First-principles data

According to ωB97M-V//ωB97X-D3(BJ), the gas-phase dissociation Pt(C2Me2)(CO)2⁻ → Pt(C2Me2)(CO)⁻ + CO (C2Me2: 2-butyne) (remark: not checked against measurements; more diffuse functions might bind the anion more; the ion is at best metastable) has a dissociation energy at 0 K of 0.61 eV. At the ωB97M-V/SMD//B3LYP-D4 level, OH⁻-induced splitting of Si(OH)F$_{2}$-OSiH$_{3}$ (SiO$_{2}$ model cluster) at its Si–O bond under aqueous conditions (no further explicit waters, etchant at 1 mol/L, associative path) (remark: this method missed its lab check; with so few waters the separated reactants lie too high, so the etchant seems too reactive) shows an electronic energy of the reactant complex relative to the separated reactants of -119.8 kJ/mol, an electronic energy of the first transition state relative to the separated reactants (Si-O forms and H transfer) of -54.1 kJ/mol, an electronic energy of the intermediate relative to the separated reactants (adduct) of -161.7 kJ/mol, an electronic energy of the second transition state relative to the separated reactants (Si-O breaks) of -85.2 kJ/mol and an electronic energy of the product complex relative to the separated reactants of -110.5 kJ/mol. At the LC-ωPBE-D3(BJ)/SMD//B3LYP-D4 level, OH⁻-induced splitting of SiF$_{3}$-OSi(OH)$_{3}$ (SiO$_{2}$ model cluster) at its Si–O bond under aqueous conditions (1 further explicit water, etchant at 1 mol/L, associative path) (remark: this method missed its lab check; with so few waters the barrier may be far off) shows a Gibbs energy barrier at 25 °C (largest rise from the reactants or any minimum reached first) of 86.8 kJ/mol and a log10 of the Eyring rate per bond in s⁻¹ (25 °C, 1 mol/L of etchant) of -2.4. At the HSE06 on r2SCAN geometries level, a Ga atom (bonded to 5 O; 2.59 Å from the defect) at an O vacancy holding one H (charge -1; as H on metal; the missing O was bonded to 2 Ga; nearest metals Ga at 1.4 Å, Ga at 1.7 Å, Ga at 2.6 Å, In at 2.9 Å and In at 3.5 Å) in amorphous ternary oxide containing indium and gallium in a mole ratio of 1 to 2 (remark: such values missed their lab check; a learned potential made the glass; metals trap two of the electrons, and in HSE06 such forms are almost never as stable as charge +1) shows a quadrupole coupling C_Q of ⁷¹Ga of 19.6 MHz.